Simulation summary

## Si(100) (2×1) reconstructed surface with every dimer atom capped by one H, MoCl5 adsorbed on a full inhibitor layer of butylphosphonic acid (bound by BuPO3H2 + H* → PC4H10O3* + H2; 5.1 per nm²), A = 1.18 nm² per cell
r²SCAN+rVV10 results
shortest Cl–H distance between the molecule and an inhibitor (Cl in the molecule, H in the inhibitor): 2.74 Å
Mo height of the precursor above the pristine layer's top heavy atom: 2.2 Å

## 2-atom Rh cluster on bare bixbyite In2O3(111), lowest-energy configuration found, surface reaction allowed
r²SCAN+rVV10 results
remark: it reacts with the surface, and a lower structure may well be missing
closest Rh···Rh contact within the cluster: 2.57 Å
min. distance to a surface oxygen atom: 1.83 Å
net Bader charge of the cluster: 0.62 e
m_s of the cluster (Hirshfeld, net): 0.7 μB
cluster/support interaction energy with the isolated cluster kept at its adsorbed geometry (positive for attraction): 5.00 eV

## AlH(CH3)2 adsorbed on the Al-terminated Al3Ti(110) surface
rev-vdW-DF2 results
remark: this method missed its lab check on binding energies; some starts fell apart, so it may be short-lived
ΔG_ads (harmonic approximation, 200 °C, 10 Pa): -0.11 eV
ΔG_ads (harmonic approximation, 300 °C, 10 Pa): 0.16 eV
ΔG_ads (harmonic approximation, 400 °C, 10 Pa): 0.43 eV

## gaseous ReCp(CO)2(OH2)
PBE0-D3(BJ) results
shortest Re–C bond distance between the central atom and a ligand: 1.885 Å
longest Re–C distance from central atom to ligand: 2.318 Å
Re-O internuclear separation (center-ligand): 2.247 Å
IAO atomic charge at the Re centre: 0.59 e
q_Bader(Re), central atom: 1.17 e

## Hf0.5Zr0.5O2 in the tetragonal P42/nmc structure with Ga replacing 6.25% of the cations, charge-balanced by vacancies on 1.56% of the O sites, 0% biaxial strain relative to the polar phase's (001) plane, lowest-energy orientation for this phase, one Hf15Zr15Ga2O63 SQS cell
r²SCAN+rVV10 results
remark: not checked against measurements; the tetragonal cell is distorted, and is tetragonal only on average
mean high-frequency relative permittivity: 4.83

## non-crystalline Si3N4 functionalized with NH2 at 4.3 groups/nm² and NH at 4.3 groups/nm², surface Si atom (bonded to 3 N, and to N of the adsorbate; 1.3 Å below the adsorbate-free surface's top heavy atom) beside intact adsorbed Mo(NMe2)4, surface concentration Γ = 0.86 nm⁻²
PBEsol ΔSCF on r²SCAN+rVV10 geometries results
remark: its lab check passed, but had no case like this; one small patch, and a learned potential made the glass; the surface is metastable, as it has a lower form; partly dissociated, with a bond stretched by over 18%; a bond of the surface opens
Si 2p3/2 XPS binding energy referred to the vacuum level of the surface before adsorption and calibrated to a single measured peak: 105.81 eV
ΔBE(Si 2p3/2) vs. the substrate peak: 0.70 eV

## amorphous indium gallium oxide (In:Ga = 1:5 in atomic ratio) with interstitial oxygen, where at net charge 0 the defect is a peroxide dumbbell, its two O ends bound to Ga at 1.91/2.07 Å and 1.98/2.29 Å respectively
HSE06 hybrid DFT results
remark: a learned potential made the glass; not checked against measurements, and a related check on crystals missed; a single hole may be bound too weakly; one site in one model
trap depth E_c − E_t (0/1−): 0.87 eV
trap depth E_c − E_t (1−/2−): 1.39 eV
trap level E_t − E_v (0/1−): 2.33 eV
trap level E_t − E_v (1−/2−): 1.81 eV

## bulk LaCl3 [P63/m], etch reaction LaCl3(s) + 3 CH4(g) → La(CH3)3(g) + 3 HCl(g)
RPBE//r²SCAN+rVV10 results
remark: only r2SCAN+rVV10 has a lab check's verdict
overall ΔE per removed atom: 9.55 eV

## gas-phase reaction AsH3 + H2O → AsH2(OH) + H2
transition-state theory on ωB97M-V//PBE0-D3(BJ) results
remark: not checked against measurements; the barrier from the reactants' complex may be much higher
decadic logarithm of the rate per molecule (s⁻¹) at T = 200 °C with 100 Pa of the co-reactant: -24.0
decadic logarithm of the rate per molecule (s⁻¹) at T = 300 °C with 100 Pa of the co-reactant: -19.2
decadic logarithm of the rate per molecule (s⁻¹) at T = 400 °C with 100 Pa of the co-reactant: -15.8

## aqueous [MoO2(C2H4NO2)(C2H5NO2)(OH)], distorted octahedral, singlet, ligand bound by 1 amine N and 2 carboxyl O, protonated at amine N; ligand, in any protonation state: glycinate
ωB97M-V/SMD//B3LYP-D4 with no outer waters results
minimum WBI of the Mo–O bonds to the ligand's carboxyl donor atoms: 0.22
maximum Mo–O(carboxyl) Wiberg bond index (WBI): 0.46
ligand amine N–Mo Wiberg bond order: 0.27
lowest Wiberg bond index (WBI) among the molybdenum–oxo bonds: 1.65
maximum molybdenum–oxo bond order (Wiberg): 1.73
Wiberg index W_Mo–OH: 0.85

## reaction MoO2Cl2* + H* → MoO2Cl* + HCl* on Mo/Si-terminated tetragonal MoSi2(110)
RPBE//rev-vdW-DF2 results
remark: this method puts whole depositions too far uphill
reaction energy with each species adsorbed separately: 1.02 eV

## α-quartz silicon dioxide [P3_221], fluorine-vacancy pair (F_O–V_Si), charge -3, C1 symmetry, local vibrational mode: the only one found about its light atoms, mainly a stretch of Si-F, in a phonon gap
r2SCAN meta-GGA results
remark: its lab check passed, but had no case like this; further local modes may be missing
harmonic vibrational wavenumber: 962 1/cm
harmonic vibrational frequency with silicon-30 substituted for silicon-28 at a site 1.57 Å from the defect's fluorine atom: 949 1/cm

## C (carbon) [Fd-3m], chlorine at a substitutional site, charge 0, spin 3/2, about C2v symmetry, nucleus: Cl with 4 C at 1.72 to 2.05 Å, part of the defect, 2.05 Å from the atom with the most spin
DD-PBE0 on HSE06 geometries results
remark: the ground state is unsure; the isotropic part lacks core polarization
³⁵Cl isotropic hyperfine coupling constant: 360 MHz
A_aniso(³⁵Cl) (A∥ = A_iso + 2A_aniso): -15.8 MHz

## vacuum-separated ZrO2 (001) slab containing 6 cation planes and constructed from the tetragonal structure (space group P42/nmc), reference cell for hkl: 3.6 × 3.6 × 5.2 Å, adsorbate loading per face: 3 H2O per 26 Å²
r²SCAN on r²SCAN+rVV10 geometries results
remark: the same calculation in r2SCAN+rVV10 missed its lab check; the film left that phase as it relaxed, and what it became depends on the search
reaction energy per H2O taken up by the bare film (negative if exothermic): -1.047 eV

## gas-phase reaction ZnMe2 + H2O → ZnMe(OH) + CH4
PBE0-D3(BJ) results
magnitude of the imaginary frequency at the transition state: 1348 1/cm
interatomic distance between oxygen and hydrogen in the transition state, for the bond that breaks: 1.237 Å
interatomic distance between zinc and carbon in the transition state, for the bond that breaks: 2.187 Å
forming C-H bond length in the transition state: 1.416 Å
forming Zn-O bond length in the transition state: 2.000 Å

## reaction MoCp(NO)* → Mo(Cp)* + NO* on Mo(321)
rev-vdW-DF2 results
remark: a lower path, on which other bonds change too, may exist
Mo-N separation at the saddle point for the dissociating bond: 2.65 Å
imaginary frequency of the transition state (magnitude, rigid slab): 154 1/cm
Bader charge on the adsorbate in the transition state (net): -1.09 e
ZPVE correction to the forward barrier height: 0.06 eV

## gaseous AgCl(C2H4)⁻, doublet, anion of: chloro(ethylene)silver
ωB97X-D3(BJ) results
Ag–Cl separation: 2.381 Å
minimum Ag–C distance between central atom and ligand: 2.151 Å
longest centre–ligand distance r_max(Ag–C): 2.853 Å
C2H4-Ag-Cl angle: 160 degrees

## the gas-phase dissociative ionization e⁻ + YCp3 → YCp2⁺ + Cp + 2 e⁻
PBE0-D3(BJ)//ωB97X-D3(BJ) results
remark: not checked against measurements
thermochemical reaction threshold ΔE(0 K): 8.66 eV

## the gas-phase reaction Al(OMe)3 → AlH(OMe)2 + HCHO
r²SCAN-D4//PBE0-D3(BJ) results
remark: not checked against measurements; the saddle lies below the separated products
enthalpy of activation at 298 K (one step): 188.3 kJ mol⁻¹

## isolated Si⁰–Rh⁰ atom pair, classical trajectories on the repulsive branch of the lowest potential curve found, at the stated c.m. energy
scalar-relativistic ωB97M-V results
remark: not checked against measurements
transport cross section at 100 eV: 3.57 Å²
transport cross section at 300 eV: 2.24 Å²
transport cross section at 1000 eV: 1.13 Å²
transport cross section at 3000 eV: 0.545 Å²

## substitutional Cl on the O site in amorphous In-Zn-O (In:Zn = 1:2), O site originally coordinated by Zn (1.88 Å) and two In (2.03, 2.05 Å), E_F at the CBM, referenced to ½Cl2 and ½O2
HSE06 (relaxed in HSE06) results
remark: a learned potential made the glass; not checked against measurements; one site in one model; the ion has left its site, so it's more like an interstitial near a neutral vacancy; includes a lasting rearrangement of the glass
energy of formation for charge state -1: 2.55 eV

## reaction Mo(OH)* → Mo* + OH* on Mo/N-terminated β-Mo2N(001)
RPBE//rev-vdW-DF2 results
reaction barrier measured from the adsorbed reactant: 1.17 eV

## 2H-stacked WSe2 (P63/mmc) in which tantalum substitutes for 3.12% of the tungsten atoms (impurity density 5.0×10²⁰ cm⁻³), layered bulk crystal, periodic neutral dopants, pristine r2SCAN+rVV10 cell, no SOC
LAK on r²SCAN+rVV10 geometries results
remark: not checked against measurements
Fermi level position below the VBM in a rigid-band model of the undoped host with the same number of holes: 0.264 eV
DOS(E_F) of the pristine host under equivalent rigid-band hole doping: 4.2e+21 per eV per cm³

## (010) 180° DW in polar Pca21-phase Hf0.929Y0.036Nb0.036O2, tetragonal pattern flipped at the wall, polar layers unshifted, local structure as in the Pbca phase, one random solid-solution snapshot, N = 168 sites
HSE06 on r²SCAN+rVV10 geometries results
remark: not checked against measurements
DW energy: -26 mJ/m²